Within optB88-vdW//rev-vdW-DF2, CH3NC(CH3)NCH2* + O* → CH3NC(CH3)NCH* + OH* on Ru(10-15) (remark: the same calculation in rev-vdW-DF2 missed its lab check) is found to have an activation energy relative to the separately adsorbed reactants of 1.74 eV.
Within rev-vdW-DF2, the reaction HCl* + O* → OH* + Cl* on Ni/Si-terminated NiSi(010) (axes b < a < c) (remark: this method missed its lab check; the top lies below the separated reactants or products) is found to have an activation energy relative to the separately adsorbed reactants of -0.03 eV.
Within optB88-vdW//rev-vdW-DF2, the reaction Me-amd* + CH3OH* → HMe-amd* + CH3O* on Ni(111) (HMe-amd: N,N'-dimethylacetamidine, Me-amd: N,N'-dimethylacetamidinate) (remark: the same calculation in rev-vdW-DF2 missed its lab check) is found to have an activation energy relative to the separately adsorbed reactants of 0.23 eV.
Within RPBE//rev-vdW-DF2, the reaction Ir(acac)* + O* → Ir* + CH3C(O)2CHC(CH3)O* on Ir(211) (acac: acetylacetonate) (remark: the barrier may be too low, as DFT didn't follow the whole path; only an estimate, as no saddle converged) is found to have an activation energy relative to the separately adsorbed reactants of 1.61 eV.
the reaction Al(CH3)2Cl* + CoCl2* → Al(CH3)2Cl2* + CoCl* on Al/Co-terminated CoAl(110) was studied in rev-vdW-DF2 (remark: this method missed its lab check; close to its periodic image, so may depend on the cell's size; only an estimate, as no saddle converged), where its activation energy relative to the separately adsorbed reactants equals 0.25 eV.
CH3N(CH2)CH3* + O* → CH3N(CH)CH3* + OH* on W(110) was studied in optB88-vdW//rev-vdW-DF2 (remark: the same calculation in rev-vdW-DF2 missed its lab check), where its activation energy relative to the separately adsorbed reactants equals 1.44 eV.
the reaction Al(N(CH3)2)3* + TiI4* → Al(N(CH3)2)3I* + TiI3* on Al-terminated Al3Ti(110) was studied in RPBE//rev-vdW-DF2 (remark: close to its periodic image, so may depend on the cell's size; only an estimate, as no saddle converged), where its activation energy relative to the separately adsorbed reactants equals 1.23 eV.
Within RPBE//rev-vdW-DF2, the surface reaction Al(CH3)(ads) + H(ads) → Al(ads) + CH4(ads) on Mo(110) (remark: only an estimate, as no saddle converged) is found to have an activation energy relative to the separately adsorbed reactants of 1.79 eV.
the reaction RhCp(CO)2* + O* → Rh(cyclo[CCHCHCHCH])(CO)2* + OH* on Rh(111) precovered with 10.2 O per nm² (supercell area of 1.57 nm²) was studied in r²SCAN+rVV10//rev-vdW-DF2 (remark: the same calculation in rev-vdW-DF2 missed its lab check on clean surfaces' barriers; the slab's lower magnetic state isn't used), where its activation energy relative to the separately adsorbed reactants equals 1.85 eV.
Ta(NH)I4_ad + H_ad → Ta(NH)I3_ad + HI_ad on TaN(10-11) (ε phase, N-terminated) was studied in rev-vdW-DF2 (remark: this method missed its lab check; a much lower path may exist; a reactant or product has no intact minimum), where its activation energy relative to the separately adsorbed reactants equals 2.89 eV.
Within rev-vdW-DF2, NH3* + Cl* → NH2* + HCl* on the Si-terminated IrSi(011) surface (b < a < c) (remark: this method missed its lab check) is found to have an activation energy relative to the separately adsorbed reactants of 1.42 eV.
H transfer from N2H4* to hfac* to form Hhfac* and NH2NH* on the Cu(111) surface (Hhfac: hexafluoroacetylacetone (enol), hfac: hexafluoroacetylacetonate) was studied in rev-vdW-DF2 (remark: this method missed its lab check; a lower minimum lies just before the saddle), where its activation energy relative to the separately adsorbed reactants equals 0.37 eV.